According to r²SCAN, I trapped at a vacancy in Pt (Fm-3m) (I next to 12 Pt) (remark: run without spin, though r2SCAN would give the crystal moments) has a smallest ħω of the three localized I modes in a rigid host lattice of 8 meV, a ħω_2 of I in the frozen host (ω_1 ≤ ω_2 ≤ ω_3) of 8 meV and a vibrational quantum hν of I in a rigid host (stiffest of three modes) of 8 meV.